compound	space group	system	theory	min. optical phonon freq. at Γ (imag. as negative) [cm^-1]
Ga2 Mn1 V1	F-43m	same cell size and shape as VMnAl2	MACE-MPA-0 (machine-learned potential)	143.4